Computed values

As1 Sc2 Te1 [R-3m] by PBEsol + spin-orbit coupling → electron-phonon coupling parameter λ_ep 0.25, Σλ_ν/λ for the three lowest phonon branches (ν = 1–3) 26 %, SC transition temperature (Tc) 0.00 K, anisotropic superconducting transition temperature 0.00 K, electronic specific heat coefficient γ including electron-phonon enhancement 5.4 mJ/(K² mol of formula units), total density of states at E_F (spin up + spin down) 0.46 per eV per atom
N1 W1 [Cm] by DFT (r2SCAN) → electron-phonon coupling parameter λ_ep 0.14, Σλ_ν/λ for the three lowest phonon branches (ν = 1–3) 43 %, SC transition temperature (Tc) 0.00 K, anisotropic superconducting transition temperature 0.00 K, electronic specific heat coefficient γ including electron-phonon enhancement 0.55 mJ/(K² mol of formula units), total density of states at E_F (spin up + spin down) 0.10 per eV per atom